Computed values

PET-OMat-S (machine-learned potential) gives a two-dimensional (2D) nanosheet of Sb2S3 (-0.5% biaxial strain in its plane) (remark: without LO-TO splitting) a highest Γ-point phonon frequency of 284 cm^-1.

SevenNet-l3i5 (machine-learned potential) gives Ge2N2O [Cmc21, orthorhombic] (-3.6% biaxial strain in the (100) plane) an E_strain of 20.05 meV per atom and an average in-plane stress (tensile positive) of -6.270 GPa.

Measurements on unstrained Ga2O3 (α (corundum type), R-3c) find a = 4.979, c = 13.429 Å (297 K, X-ray diffraction). Measurements on unstrained Ga2O3 (α, R-3c) find a density of 6.4 g/cm³. PBEsol gives alpha-Ga2O3 [R-3c] (+1.5% uniaxial strain along [1-100]) a cell parameter a of 5.055 Å, a cell parameter along the c axis of 13.41 Å, a mass density of 6.358 g/cc, a mean distance to the closest neighbouring atom of 1.929 Å, a d_min(O–first shell) of 1.925 Å and a largest O–ligand distance in the first coordination shell of 2.106 Å.

PBE+D3(BJ) gives NiBr2 [R-3m] (+2.4% biaxial strain in the (0001) plane) a strain component in the direction normal to (0001) of -1.551 %.

r2SCAN predicts that NaLiI6O16 [P-4, tetragonal] (remark: doubtful) has an average electron effective mass of 1.29 m_e.

Experiment gives unstrained ZrC (NaCl type, Fm-3m) a Debye temperature of 649 K (calorimetric). SevenNet-l3i5 (machine-learned potential) gives ZrC [Fm-3m] (on the lattice of TiC) a longitudinal wave velocity of the polycrystalline aggregate of 10.51 km s⁻¹, an aggregate shear-wave velocity VS of 5.560 km s⁻¹ and a Debye temperature from elastic constants of 853.7 K.

PBEsol gives InAl3O6 [R3, rhombohedral] (+2% biaxial strain in the (0001) plane, other dimensions held) (remark: without LO-TO splitting) a highest Γ-point phonon frequency of 662 cm^-1.

r2SCAN predicts that WSeTe [P63mc, hexagonal] (remark: doubtful: it includes the strain energy of another functional's geometry) has a formation energy of -0.32 eV atom⁻¹.

r2SCAN predicts that Sn2CGe [P-4m2, tetragonal] (at 6 GPa) (remark: without LO-TO splitting) has a highest Γ-point phonon frequency of 516 cm^-1.

r2SCAN predicts that NbAsO5 [P4/nmm, tetragonal] (on the lattice of NbPO5) has a computed min. direct gap of 4.443 eV.

mBJ predicts that SnSi2O6 [C2] (+0.75% biaxial strain in the (001) plane) has a computed energy band gap of 5.65 eV.

SevenNet-l3i5 (machine-learned potential) gives Ba2ZrMoO6 [Fm-3m, cubic] (-2.4% uniaxial strain along [111]) an E_strain of 4.276 meV per atom and an applied uniaxial stress (σ > 0 for tension) of -3.839 GPa.

LDA predicts that InB3N2As2 [R3m] (on the lattice of GaB3N2As2) has a computed energy band gap of 0.15 eV.

r²SCAN+D3(BJ)-ATM predicts that Sc3B5N8 [P3m1] has a cell volume per atom of 10.1 Å³ per atom.

rev-vdW-DF2 predicts that GeSn2C2 [R3m, rhombohedral] has a cell volume per atom of 18.2 Å³ per atom.

rev-vdW-DF2 gives Sn2OF2 [C2/m] (-1% biaxial strain in the (001) plane) an average electron effective mass of 0.55 m_e.

revPBE gives a sheet of GeS a directional harmonic mean hole mass ⟨1/mh*⟩⁻¹ of 0.727 m_e.

PBE predicts that TiC [P3m1, trigonal] has an electronic DOS in a window of about ±0.2 eV centered on the Fermi energy of 0.558 states/eV per atom.

PBE predicts that TaAsO5 [Pnma, orthorhombic] has a cell parameter a of 11.80 Å, a b-axis lattice constant of 5.569 Å, a cell parameter along the c axis of 6.952 Å, a mass density of 4.885 g/cc, a mean distance to the closest neighbouring atom of 1.760 Å and a d_min(Ta–first shell) of 1.914 Å.

LDA predicts that tistarite (Ti2O3) (+1% uniaxial strain along [11-20]) (remark: doubtful) has an electronic DOS in a window of about ±0.2 eV centered on the Fermi energy of 0.420 states/eV per atom.

PBEsol predicts that CdZnTe2 [R3m, rhombohedral] (-3% biaxial strain in the (0001) plane) has a strain component in the direction normal to (0001) of 2.229 %.

r2SCAN gives Na2MgZnAs2 [P-4m2, tetragonal] a cell volume per atom of 21.4 Å³ per atom.

PBE gives Hf3Ge [Pm-3n] (on the lattice of Nb3Ge) a mean distance to the closest neighbouring atom of 2.658 Å and a ⟨d⟩ from the Hf site to its 14 NNs of 3.000 Å.

SCAN predicts that Al3PBiSb [P3m1, trigonal] has a GH of 32.99 GPa, a Hill Young's modulus EH of 83.53 GPa, a C11 of 107.2 GPa, a C12 of 37.15 GPa, a C13 of 30.88 GPa and a C33 of 123.7 GPa.

PBE+D4 gives MgZn2O3 [P-3m1] (at 12 GPa) a cell volume per atom of 9.2 Å³ per atom.

WC predicts that Sr2RuO2S2 [I4/mmm] (-1.5% biaxial strain in the (110) plane) has an electronic DOS in a window of about ±0.2 eV centered on the Fermi energy of 0.516 states/eV per atom, an electron spin polarization in an energy window around EF of -28.91 % and a largest local magnetic moment (spin contribution) of 1.144 μ_B.

Measurements on GeO2 (P42/mnm) find a formation enthalpy of -138.6 kcal/mol (tetragonal, 298 K). SCAN predicts that rutile GeO2 (started as rutile) has a formation energy of -1.87 eV atom⁻¹.

PBE gives Hf3ZrN4 [R-3m, rhombohedral] (+2% biaxial strain in the (10-10) plane) a strain component in the direction normal to (10-10) of -1.415 %.

PBEsol gives Ca2ZnMoO6 [I4/m, tetragonal] (remark: without LO-TO splitting) a highest Γ-point phonon frequency of 810 cm^-1.

GW (G0W0@PBE) predicts that MgZnSeTe [Pmm2] has a computed min. direct gap of 2.323 eV.

r²SCAN+rVV10 gives PbAl2TiO6 [R32] (at 6 GPa) a cell volume per atom of 9.8 Å³ per atom.

MACE-MPA-0 (machine-learned potential) gives a two-dimensional (2D) nanosheet of WS2 (+0.75% uniaxial strain in its plane, at right angles to a shortest lattice vector) an E_strain of 0.400 meV per atom and a 2D uniaxial stress σ (positive in tension) of 0.539 N/m.